1. TaSnSe₄ (space group No. 12), two-dimensional crystal, 2 layers: vdW-DF-C09 (remark: doubtful) work function 5.44 eV